Calculated properties

BiAl3Te2 (space group No. 139) | MACE-MPA-0 (machine-learned potential) | shear modulus (Hill average) 26.37 GPa | Young's modulus (Hill average) 65.92 GPa | elastic constant C11 74.67 GPa | elastic constant C12 41.02 GPa | elastic constant C13 15.62 GPa | elastic constant C33 101.8 GPa
monoclinic HgPbTe<sub>2</sub> (space group C2/m) | DFT-PBEsol | volume 30.0 Å³ per atom
trigonal NbZrHf<sub>2</sub>S<sub>8</sub> (space group P3m1) | rev-vdW-DF2 | density of states within about 0.4 eV of the Fermi level 0.239 states/eV per atom
rhombohedral Al<sub>3</sub>GaIn<sub>3</sub>As<sub>7</sub> (space group R3m) | DFT-PBEsol | formation energy -0.29 eV per atom
orthorhombic MnZnO<sub>2</sub>F<sub>2</sub> (space group Cmmm) | rVV10 (remark: without LO-TO splitting) | highest zone-center phonon 671 cm⁻¹
tetragonal H<sub>4</sub>Pb<sub>2</sub>CuO<sub>4</sub>I<sub>2</sub> (space group P4mm) | DFT-HSE06 | largest spin moment on one atom 0.730 μB | median energy of the optical transitions 8.326 eV
InTi<sub>2</sub>N MAX phase, biaxially strained by +3% in the (0001) plane | PET-OMAD-S (machine-learned potential) | volume 14.5 Å³ per atom
LiSmPd2P2 (space group P-3m1), -2.4% uniaxial strain along [1-100] | DFT-PBEsol | volume 15.9 Å³ per atom